compound, system, functional, remark, result
the reaction SiH2Cl2* → SiHCl2* + H* on Co/Si-terminated CoSi(100) precovered with 0.6 iPr-dad per nm², "1.56 nm² cell, iPr-dad: 1,4-diisopropyl-1,4-diazabutadiene", rev-vdW-DF2, this method missed its lab check on clean surfaces' barriers, reverse activation barrier from the separately adsorbed products 0.41 eV; energy of the transition state relative to the gas-phase reactant -1.63 eV
"Al(CH₃)₃* → Al(CH₃)₂* + CH₃* on the (110) face of NiAl, Al/Ni-terminated, with 2.4 acac nm⁻² preadsorbed", "1.64 nm² cell, acac: acetylacetonate", RPBE//rev-vdW-DF2, -, reverse activation barrier from the separately adsorbed products 0.93 eV
CO₂(ads) → CO(ads) + O(ads) on Ir(211) with a preadsorbed CO density of 7.3 nm⁻², 1.09 nm² cell, optB88-vdW//rev-vdW-DF2, "the same calculation in rev-vdW-DF2 missed its lab check on clean surfaces' barriers; the layer rearranges into a higher form than its reference, and a lower one may exist; the layer has a lower arrangement that the search missed; the barrier may be too high, as the path starts above the reactants' lowest state; counts from the reactant's rearranged layer", reverse activation barrier from the separately adsorbed products 1.64 eV
*Si₃H₈ decomposition to *SiH₃SiH₂ + *SiH₃ over the Si-terminated (111) facet of CoSi₂ already covered by 9.0 Cl adatoms per nm², 1.12 nm² cell, r2SCAN+rVV10//rev-vdW-DF2, "the same calculation in rev-vdW-DF2 missed its lab check on clean surfaces' barriers; the layer rearranges into a higher form than its reference, and a lower one may exist; an adsorbed state may be short-lived; the surface itself rearranges; may include a further rebuilding of the surface; only an estimate, as no saddle converged", reverse activation barrier from the separately adsorbed products 2.21 eV
splitting of surface-bound SiH₄ into adsorbed SiH₃ and one hydrogen adatom on the silicon-terminated (112) face of tetragonal WSi₂ precovered with 16.9 fluorine atoms per square nanometer, 1.24 nm² cell, rev-vdW-DF2, "this method missed its lab check on clean surfaces' barriers; the surface itself rearranges; the layer rearranges into a lower form than its reference; the layer rearranges into a higher form than its reference, and a lower one may exist; the layer has a lower arrangement that the search missed; may include a further rebuilding of the surface", reverse activation barrier from the separately adsorbed products 1.49 eV
reaction Si2H6* + Cl* → SiH3SiH2* + HCl* on Si-terminated MnP-type RhSi(011) (axes b < a < c) precovered with 8.8 Cl per nm², 1.58 nm² cell, rev-vdW-DF2, this method missed its lab check on clean surfaces' barriers; an adsorbed state may be short-lived; DFT didn't follow the whole path, reverse activation barrier from the separately adsorbed products 1.04 eV
the reaction Si3H8* → SiH3SiHSiH3* + H* on Ni/Si-terminated NiSi(111) precovered with 1.3 iPr-amd per nm², "1.54 nm² cell, iPr-amd: N,N'-diisopropylacetamidinate", RPBE//rev-vdW-DF2, "an adsorbed state may be short-lived; a lower path, on which other bonds change too, may exist", reverse activation barrier from the separately adsorbed products 1.26 eV
reaction H₂O* + I* → HI* + OH* on Mo(321) precovered with 6.3 I per nm², 1.11 nm² cell, r2SCAN+rVV10//rev-vdW-DF2, the same calculation in rev-vdW-DF2 missed its lab check on clean surfaces' barriers; an adsorbed state may be short-lived, reverse activation barrier from the separately adsorbed products 0.88 eV
reaction CuI* + H* → Cu* + HI* on Al-terminated θ-CuAl2(001) precovered with 19.2 H per nm², 1.46 nm² cell, optB88-vdW//rev-vdW-DF2, "the same calculation in rev-vdW-DF2 missed its lab check on clean surfaces' barriers; the surface itself rearranges; the layer rearranges into a higher form than its reference, and a lower one may exist; the path's real top is probably higher; only an estimate, as no saddle converged", reverse activation barrier from the separately adsorbed products 0.32 eV
SiH₃CH₃* → SiH₂CH₃* + H* on Si-terminated C54-TiSi₂(111) with 5.9 I/nm² preadsorbed, 1.36 nm² cell, RPBE//rev-vdW-DF2, "the surface itself rearranges; the layer has a lower arrangement that the search missed; the layer rearranges into a higher form than its reference, and a lower one may exist", reverse activation barrier from the separately adsorbed products 0.41 eV
reaction SiH4* → SiH3* + H* on Si-terminated IrSi(011) (axes b < a < c) precovered with 4.4 PF3 per nm², 1.57 nm² cell, rev-vdW-DF2, this method missed its lab check on clean surfaces' barriers; an adsorbed state may be short-lived; the saddle is mainly another motion than the bond's breaking, reverse activation barrier from the separately adsorbed products 0.81 eV
reaction Si₂H₆* + F* → SiH₃SiH₂* + HF* on Ru(0001) precovered with 11.8 F per nm², 1.02 nm² cell, rev-vdW-DF2, "this method missed its lab check on clean surfaces' barriers; an adsorbed state may be short-lived; only an estimate, as no saddle converged", reverse activation barrier from the separately adsorbed products 2.04 eV
Si₃H₈* + Cl* → SiH₃SiH₂SiH₂* + HCl* at the Si-terminated (110) facet of Mo₃Si with 8.9 Cl per nm² already preadsorbed, 1.35 nm² cell, RPBE//rev-vdW-DF2, "the surface itself rearranges; the layer rearranges into a higher form than its reference, and a lower one may exist; an adsorbed state may be short-lived; the barrier may be too high, as the path starts above the reactants' lowest state", reverse activation barrier from the separately adsorbed products 4.53 eV
reaction Si3H8* → SiH3SiH2* + SiH3* on Si-terminated PtSi(011) (axes b < a < c) precovered with 4.4 PF3 per nm², 1.58 nm² cell, r2SCAN+rVV10//rev-vdW-DF2, "the same calculation in rev-vdW-DF2 missed its lab check on clean surfaces' barriers; the surface itself rearranges; the layer rearranges into a higher form than its reference, and a lower one may exist; an adsorbed state may be short-lived; the layer rearranges into a lower form than its reference; the layer has a lower arrangement that the search missed; the search may have missed a lower arrangement of the layer; only an estimate, as no saddle converged", reverse activation barrier from the separately adsorbed products 0.96 eV
reaction SiH3CH3* → CH3* + SiH3* on Ni-terminated δ-Ni2Si(100) (axes b < a < c) precovered with 2.9 PF3 per nm², 1.05 nm² cell, r2SCAN+rVV10//rev-vdW-DF2, "the same calculation in rev-vdW-DF2 missed its lab check on clean surfaces' barriers; the layer rearranges into a higher form than its reference, and a lower one may exist; the barrier may be too high, as the path starts above the reactants' lowest state", reverse activation barrier from the separately adsorbed products 1.52 eV
"SiHCl₃* → SiHCl₂* + Cl* on F-precovered, Si-terminated NbSi₂(10-12) (16.3 F/nm²)", 1.53 nm² cell, rev-vdW-DF2, "this method missed its lab check on clean surfaces' barriers; the surface itself rearranges; the layer rearranges into a higher form than its reference, and a lower one may exist; an adsorbed state may be short-lived; the layer has a lower arrangement that the search missed; the barrier may be too high, as the path starts above the reactants' lowest state; may include a further rebuilding of the surface", reverse activation barrier from the separately adsorbed products 2.64 eV